First-principles data

crystal  symmetry  case  theory  remark  result
beta-Si3N4  P63/m  Tc on Si's site, charge +2, spin 1/2, about Cs symmetry, nucleus: Si with 4 N at 1.71 to 1.79 Å, 3.16 Å from the atom with the most spin  DFT-HSE06  the isotropic part lacks core polarization  ²⁹Si isotropic hf coupling (Axx + Ayy + Azz)/3 -8.61 MHz; axial spin-dipolar term b of the ²⁹Si A-tensor (A∥ = a_iso + 2b) -1.64 MHz
a-In-Zn-O (cation ratio In:Zn = 2:1)  -  In atom (neighbours O at 2.10, 2.10 and 2.12 Å; H at 1.87 and 1.89 Å; nearest metal In at 3.15 Å; 1.7 Å from the defect) at an O vacancy holding two H (charge 0; as two H on metals; the missing O was bonded to 4 In; nearest metals In at 1.7 Å, In at 2.4 Å, In at 2.4 Å, In at 2.8 Å and Zn at 3.7 Å)  LAK ΔSCF on r²SCAN geometries  not checked against measurements; a learned potential made the glass; includes a lasting rearrangement of the glass  In 3d core-level binding energy shift relative to the In average in the defect-free film 0.22 eV
fluorinated alpha-Al2O3(0001), 15.3 F/nm²  -  ligand transfer F* + GaCl3 → Cl* + GaFCl2, which hands Cl to a top Al atom (originally bonded to 3 O and 3 F), 1.37 nm² cell  transition-state theory on rev-vdW-DF2//r²SCAN+rVV10  r2SCAN+rVV10 missed its lab check on barriers; a surface atom is also pulled from its site; the products lie above the transition state  log10 of the rate of passing over the activation barrier in s⁻¹ per available site, gas reactant at 1 Torr, 150 °C -19.4; log10 of the rate of passing over the activation barrier in s⁻¹ per available site, gas reactant at 1 Torr, 250 °C -15.3; log10 of the rate of passing over the activation barrier in s⁻¹ per available site, gas reactant at 1 Torr, 350 °C -12.6; log10 k (k in s⁻¹) at 150 °C, starting from the adsorbed state -11.3; log10 k (k in s⁻¹) at 250 °C, starting from the adsorbed state -6.7; log10 k (k in s⁻¹) at 350 °C, starting from the adsorbed state -3.6
reaction Mo(CH2CHCH2)Cp(CO)2* → Mo(CH2CHCH2)Cp(CO)* + CO* on Mo(110) precovered with 4.6 O per nm²  -  1.75 nm² cell  harmonic transition-state theory on RPBE//rev-vdW-DF2  may be too fast, as any rise to the separated fragments isn't counted  log10(kf/s⁻¹) at 200 °C 9.1; log10(kf/s⁻¹) at 300 °C 9.8; log10(kf/s⁻¹) at 400 °C 10.2
atomic Al adsorbed on Al-terminated Al3Ti(110) precovered with 5.7 Al(CH3) per nm²  -  1.4 nm² cell  RPBE//rev-vdW-DF2  the same calculation in rev-vdW-DF2 missed its lab check on clean surfaces; the layer rearranges into a lower form than its reference; the search may have missed a lower arrangement of the layer  ΔE_form vs. Al(s) -0.08 eV; ΔΔE_ads vs. clean surface (positive = weaker binding) -0.11 eV
monoclinic Ga2O3  -  Sn–Ca defect pair (Sn_Ga–Ca_Ga), charge +1, spin 1/2, on the Ga site with 6 O at a mean 2.00 Å and the Ga site with 6 O at a mean 2.00 Å, about C1 symmetry, nucleus: O with 3 Ga at 1.84 to 1.97 Å, 2.78 Å from the atom with the most spin  DD-PBE0 on HSE06 geometries  -  isotropic ¹⁷O HFCC -14.4 MHz; ¹⁷O anisotropic hfi parameter (A∥ − a)/2 -11.2 MHz; eQV_zz/h at the ¹⁷O nucleus 4.22 MHz; atomic spin population (Voronoi partitioning) 0.062 electrons
the reaction SiHI3* → SiI3* + H* on Si-terminated HfSi(210) (axes b < c < a)  -  -  harmonic transition-state theory on r²SCAN+rVV10//rev-vdW-DF2  the same calculation in rev-vdW-DF2 missed its lab check on barriers; it probably has a faster way to split; only an estimate, as no saddle converged; further bonds break past the saddle  log10 of the reactive uptake coefficient per gas-surface collision at T = 300 °C 0.0
Ga vacancy near the interface of a SiO2 layer on a GaN(1-100) substrate  -  0.6 Å into the GaN from interface 2, at a site bonded to 3 N + 1 O  TASK  one site in one model; a metastable level in HSE06; includes a wider rearrangement of the stack; not converged with the cell's size; the same calculation in HSE06 missed its lab check  ε(0/-1) − E_VBM, GaN 2.88 eV
C  Fd-3m  Mg on C's site, neutral, 2 unpaired electrons, 1e20 defects/cm³  r²SCAN + T-matrix and Boltzmann transport  this method missed its lab check; leaves out scattering by the defect's spin or reorientation; rough, as its spin state depends on the k-points; rough, as a distortion around the defect is nearly unstable; sensitive to a small gap between the defect's levels  average rate of phonon scattering by defects at 4 THz 380 ns⁻¹; average rate of phonon scattering by defects at 6 THz 31 ns⁻¹; average rate of phonon scattering by defects at 8 THz 230 ns⁻¹; average rate of phonon scattering by defects at 12 THz 280 ns⁻¹; average rate of phonon scattering by defects at 16 THz 240 ns⁻¹; average rate of phonon scattering by defects at 24 THz 170 ns⁻¹
gaseous Ga(vinyl)  -  name: vinylgallium  binary-encounter-Bethe (BEB) theory on G0W0 levels//ωB97X-D3(BJ)  not checked against measurements  total ionization cross section at an incident electron energy of 70 eV 8.98 Å²; total ionization cross section at an incident electron energy of 100 eV 8.60 Å²; total ionization cross section at an incident electron energy of 200 eV 6.85 Å²; total ionization cross section at an incident electron energy of 500 eV 4.20 Å²; total ionization cross section at an incident electron energy of 1000 eV 2.64 Å²
bare 4H-SiC(11-20)  -  Cl atom (bonded to Si, and to Si of the surface) of intact adsorbed SiMe3Cl, coverage 0.93 per nm²  PBEsol ΔSCF on r²SCAN+rVV10 geometries  its lab check passed, but had no case like this; at best metastable, as a reacted form is lower  EB(Cl 2p3/2) (adsorbate-free surface E_vac = 0, calibrated to one experimental line) 205.72 eV
bare m-ZrO2(-111) with adsorbed TaF5  -  coverage 0.75 per nm², intact  r²SCAN+rVV10  -  surface distortion energy 1.46 eV; adsorbate strain energy (distortion/interaction analysis) 2.09 eV; interaction energy between the distorted adsorbate and distorted surface -7.02 eV; Ec^nl contribution to E_ads -0.40 eV; adsorption-induced change in zero-point energy 0.03 eV; ω_max of the adsorbate (harmonic) 796 cm⁻¹
interstitial H near the SiO2/4H-SiC interfaces on both polar faces (model 3)  -  2.3 Å into the 4H-SiC from interface 2, the C face, (000-1), of 4H-SiC against SiO2, bonded to 1 C at charge +1, bonded to 3 Si at charge -1, Fermi level at the VBM of 4H-SiC, against H2 molecules  HISS  one site in one model; its depth differs with its charge; not checked against measurements  E_f (q = -1) 4.74 eV
amorphous In-Ga-Zn oxide (In:Ga:Zn = 3:2:1)  -  O atom (bonded to 2 In and 1 Ga; 3.92 Å from the defect) at an O vacancy (charge 0; the missing O was bonded to 1 In, 1 Ga and 1 Zn; nearest metals Zn at 2.1 Å, In at 2.3 Å, Ga at 2.5 Å, Ga at 2.6 Å and Zn at 3.2 Å)  DFT-r2SCAN  not checked against measurements; a learned potential made the glass; with the core hole its sign may differ  initial-state O 1s core-level shift (CLS) from the mean O binding energy in the defect-free film -0.34 eV; O 1s binding energy shift without final-state effects, relative to the same atom in the absence of the defect 0.13 eV
a-InGaZnO (In:Ga:Zn = 2:3:1)  -  Ga atom (neighbours O at 1.81, 1.83, 1.87 and 1.88 Å; nearest metal In at 2.93 Å; 3.88 Å from the defect) at interstitial H (charge +1; as a hydroxyl; nearest metals Ga at 2.3 Å, Ga at 2.6 Å, In at 2.6 Å, In at 3.0 Å and Ga at 3.0 Å)  LAK on r²SCAN geometries  such values missed their lab check; a learned potential made the glass  C_Q (e²qQ/h) of ⁷¹Ga -23.5 MHz; EFG tensor asymmetry 0.46
hexagonal La2O3  -  O–Hf defect pair (O_i–Hf_La), charge 0, spin 1/2, about Cs symmetry, nucleus: La with 7 O at 2.28 to 2.78 Å, 5.49 Å from the atom with the most spin  r²SCAN on HSE06 geometries  this charge is never the stable one; the isotropic part lacks core polarization  isotropic part of the ¹³⁹La hyperfine tensor 6.39 MHz; anisotropic ¹³⁹La hyperfine coupling constant b (A∥ = a + 2b) 0.83 MHz
Al(N(CH3)2)(Me-amd) adsorbed on Al-terminated NiAl(100)  -  Me-amd: N,N'-dimethylacetamidinate  rev-vdW-DF2  -  shortest bond from adsorbate Al to surface Al 2.45 Å; closest Al(ads)–Ni(surf) contact 2.71 Å; closest N(ads)–Al(surf) contact 2.00 Å; closest C(ads)–Al(surf) contact 2.17 Å; longest Al-N bond length in the adsorbate 1.97 Å; longest C-N bond length in the adsorbate 1.53 Å
a-InGaZnO (In:Ga:Zn = 1:2:1)  -  Ga atom (bonded to 6 O; 3.99 Å from the defect) at an O vacancy with one H 2.3 Å away (charge -1; as H on metal; the missing O was bonded to 1 In, 2 Ga and 1 Zn; the metals nearest to the vacant site are Ga at 1.6 Å, In at 1.7 Å, Ga at 2.5 Å, Zn at 2.6 Å and In at 3.7 Å)  HSE06 on r²SCAN geometries  such values missed their lab check; a learned potential made the glass; metals trap two of the electrons, and in HSE06 such forms are almost never as stable as charge +1  C_Q (e²qQ/h) of ⁷¹Ga 20.6 MHz
hexagonal SiC (4H, P6₃mc) with 1.3×10²¹ Se atoms/cm³ occupying 2.78% of the Si positions  -  periodic array of neutral dopants, site beside 4 C (quasi-cubic), at the undoped r2SCAN lattice, site symmetry 3m, no spin-orbit coupling  LAK on r²SCAN geometries  not checked against measurements; another form is close in energy, and other methods may prefer it; one dopant per cell can't show mixed charge states  free carriers per dopant in the host bands 0.00
CuAu-I ordered InGaAs2  P-4m2  Br diffusing interstitially, an ordered alloy, path: the lowest for long-range travel within one plane, charge +1  DFT-r2SCAN  not checked against measurements  diffusion energy barrier 1.21 eV
α-cristobalite SiO2(101) with a single-silanol density of 4.9 nm⁻²  -  reaction O-Zr(NEtMe)3* + OH → O-Zr(NEtMe)2(NMeCHMe)* + H2O (hydrogen abstraction by a radical; following O-H* + Zr(NEtMe)4 → O-Zr(NEtMe)3* + HNEtMe; the grafted Zr is bonded to one O and one OH of the surface), 1.63 nm² cell  r²SCAN+rVV10  -  ZPE correction to the reaction energy from separated reactants to separated products -0.03 eV
reaction Co(acac)2* → Co(acac)* + acac* on Si-terminated CoSi2(111) precovered with 16.1 Si per nm²  -  1.49 nm² cell, acac: acetylacetonate  rev-vdW-DF2  this method missed its lab check on clean surfaces' barriers; the barrier may be too high, as the path starts above the reactants' lowest state; the program warned about an electronic state  forward activation barrier from the adsorbed reactant 0.96 eV; Ea,app (from the gas-phase reactant) -1.01 eV; change in transition-state energy from the clean surface, with both energies relative to the gas 0.38 eV
bare Ru(0001)  -  band of the umbrella of CH3 bonded to C (2 modes per cell) at the reacting site after the step ZnEt* → Zn* + Et* (earlier: ZnEt2 dissociates at its bond to Et), 1.0 nm² cell  DFT-PBEsol  not checked against measurements; the product may have lower forms  per-cell infrared absorption intensity for light polarized normal to the surface 1.5 km/mol
a-InGaZnO (In:Ga:Zn = 1:1:4)  -  O atom (bonded to 1 In, 1 Ga and 2 Zn at 1.89 to 2.14 Å), defect-free, quenched sample 5  HSE06 on r²SCAN geometries  such values missed their lab check; a learned potential made the glass  NQCC C_Q for ¹⁷O 3.92 MHz